DFT results

Within r²SCAN+rVV10, CeKSiS₄ (P2₁/m) is found to have a minimum silicon–sulfur bond distance d_min of 2.10 angstrom, a minimum cerium–sulfur bond distance d_min of 2.85 angstrom and a minimum potassium–sulfur bond distance d_min of 3.23 angstrom.

TiAg₃Se₄ (P4̄3m) was studied in r²SCAN+rVV10, where its minimum titanium–selenium bond distance d_min equals 2.44 angstrom and its minimum silver–selenium bond distance d_min equals 2.60 angstrom.